According to v2-sregTM, tetragonal Mn₄Al₄Si₃Ge (I4mm) (spins ferromagnetic) has a N(E) within ~0.4 eV of EF of 0.377 states/eV per atom, an electron spin polarization in an energy window around EF of -34.89 % and a largest atomic spin magnetic moment of 1.730 μB. At the PBEsol level, tetragonal scheelite BVO shows a hole effective mass mh* harmonically averaged over directions of 1.152 mₑ. According to LDA+SOC, MnAg3 (Pm-3m) (on the lattice of MnPt3) has a computed bandgap of 0.00 eV. At the r2SCAN+D3(BJ) level, rhombohedral AlGaS₃ (aluminum gallium sulfide) (R3m) shows a volume of 18.4 Å³/atom. At the PET-OMat-S (machine-learned potential) level, rhombohedral Cd₃Hg₅Se₄Te₄ (R3m) shows a heat of formation of -0.30 eV atom⁻¹. At the EAM (force field) level, rhombohedral intermetallic NiCu₃Al₃ (R3m) (remark: doubtful: it relaxed to a cell whose proportions differ from the given one's by over 8%) shows a volume of 13.9 Å³/atom. According to vdW-DF3-opt1, Pb3ZrTi2O9 (Cmmm) (at 6 GPa) has an electron effective mass m* of 0.68 mₑ. At the MACE-MPA-0 (machine-learned potential) level, orthorhombic intermetallic Fe₃Pt₂PdNi₆ (Pmm2) shows a bulk modulus B of 203 GPa.